DFT results

PBE+D3(BJ) predicts that H4MgZnO4 (C2/m) (on the lattice of H4MgCdO4) has a lowest zone-center optical phonon frequency (negative if imaginary) of 130.7 cm⁻¹, a ⟨ε_∞⟩ of 2.983 and a direction-averaged n(0) of 1.727.
EAM (force field) gives hcp ruthenium metal (P6₃/mmc, hexagonal) (+0.5% biaxial strain in the (0001) plane) a lowest zone-center optical phonon frequency (negative if imaginary) of 168.1 cm⁻¹.
PBE+D3 predicts that CdHgS₂ (P4̄m2, tetragonal) has a lowest zone-center optical phonon frequency (negative if imaginary) of 30.40 cm⁻¹.
LDA gives In₂AlSbAs₂ (I4̄m2, tetragonal) a lowest zone-center optical phonon frequency (negative if imaginary) of 40.09 cm⁻¹.
PBEsol gives TiSiC2 (P63mc) a lowest zone-center optical phonon frequency (negative if imaginary) of 103.1 cm⁻¹.
GFN1-xTB (tight binding) predicts that AgCuHgI4 (P222) has a lowest zone-center optical phonon frequency (negative if imaginary) of 43.02 cm⁻¹.
PET-OMat-S+D3(BJ) (machine-learned potential) predicts that MgCd₂ZnTe₄ (P3m1, trigonal) has a lowest zone-center optical phonon frequency (negative if imaginary) of 22.24 cm⁻¹.
MACE-MPA-0 (machine-learned potential) predicts that TiVNbCo₉ (P4mm, tetragonal) has a lowest zone-center optical phonon frequency (negative if imaginary) of 111.0 cm⁻¹.
LDA gives B2NP (R3m) (+2% biaxial strain in the (0001) plane) a lowest zone-center optical phonon frequency (negative if imaginary) of 290.5 cm⁻¹.
SevenNet-l3i5 (machine-learned potential) gives HfZrNbN3 (I4mm) a lowest zone-center optical phonon frequency (negative if imaginary) of 102.2 cm⁻¹.
LDA predicts that Zn₄HgS₅ (I4̄m2, tetragonal) has a lowest zone-center optical phonon frequency (negative if imaginary) of 27.05 cm⁻¹.
PET-OMat-S (machine-learned potential) gives Fe2PtPdNi4 (Pmmm) a lowest zone-center optical phonon frequency (negative if imaginary) of 109.0 cm⁻¹.
SevenNet-0 (machine-learned potential) predicts that Pb₂SnTi₃O₉ (P3̄m1, trigonal) has a lowest zone-center optical phonon frequency (negative if imaginary) of -202.5 cm⁻¹.
PBEsol gives MgZnO₂ (Pmc2₁, orthorhombic) (+0.8% uniaxial strain along [100]) a lowest zone-center optical phonon frequency (negative if imaginary) of 100.5 cm⁻¹.
PET-OMat-S+D3(BJ) (machine-learned potential) predicts that Al₂AsSb (R3m, rhombohedral) (-1.6% biaxial strain in the (0001) plane) has a lowest zone-center optical phonon frequency (negative if imaginary) of 54.07 cm⁻¹.
MACE-MPA-0 (machine-learned potential) predicts that YNbN2S (P-6m2) (+1% uniaxial strain along [0001], other dimensions held) has a lowest zone-center optical phonon frequency (negative if imaginary) of 56.56 cm⁻¹.
PBEsol gives an isolated sheet of carbon (+1.2% uniaxial strain in its plane, at right angles to a shortest lattice vector) a lowest zone-center optical phonon frequency (negative if imaginary) of 875.5 cm⁻¹.
PET-MAD-S 1.6 (machine-learned potential) predicts that HgZn₄S₃Se₂ (Cm, monoclinic) has a lowest zone-center optical phonon frequency (negative if imaginary) of 21.47 cm⁻¹.
PBEsol predicts that Ga₃AlP₄ (Amm2, orthorhombic) (+1.5% biaxial strain in the (001) plane) has a lowest zone-center optical phonon frequency (negative if imaginary) of 73.78 cm⁻¹, a ⟨ε_∞⟩ of 10.17 and a direction-averaged n(0) of 3.189.
PET-MAD-S 1.6 (machine-learned potential) gives MgHg₃S₃Se (Pm, monoclinic) a lowest zone-center optical phonon frequency (negative if imaginary) of 17.59 cm⁻¹.
SevenNet-0 (machine-learned potential) gives Sb4O5S5 (P-1) a lowest zone-center optical phonon frequency (negative if imaginary) of -422.9 cm⁻¹.
PET-OMat-S (machine-learned potential) predicts that Au₃Sn (Fm3̄m, cubic) has a lowest zone-center optical phonon frequency (negative if imaginary) of 68.05 cm⁻¹.
PET-MAD-S 1.6 (machine-learned potential) predicts that GaAlAsSb (R3m, rhombohedral) (+2% biaxial strain in the (10-10) plane) has a lowest zone-center optical phonon frequency (negative if imaginary) of 62.50 cm⁻¹.
PBE+D3(BJ) predicts that Ga2SeS (R3m) has a lowest zone-center optical phonon frequency (negative if imaginary) of 62.93 cm⁻¹.